Simulation summary

Calculations on a Ca atom occupying an Y lattice site next to a N atom occupying an O lattice site in cubic Y2O3 (Ia-3, No. 206) (charge +2, spin 1, on the Y site with 6 O at a mean 2.28 Å, about C1 symmetry, nucleus: O with 4 Y at 2.28 to 2.31 Å, 2.89 Å from the atom with the most spin) with hybrid DFT (HSE06) yield a principal ¹⁷O hyperfine value (smallest in size) of -0.30 MHz, a principal ¹⁷O hyperfine value (middle in size) of -0.34 MHz, a principal ¹⁷O hyperfine value (largest in size) of -7.14 MHz and a core-polarization part of the isotropic ¹⁷O hyperfine coupling of 1.70 MHz.